First-principles data

- InSrP, slab model of the (100) surface, approximately 7 Å thick, indexed in the ordered unit cell, with Ba on the outermost Sr sites: DFT-r2SCAN work function 3.32 eV
- MnFe2PdNi2, (110) film, about 7 Å thick: mBEEF work function 4.51 eV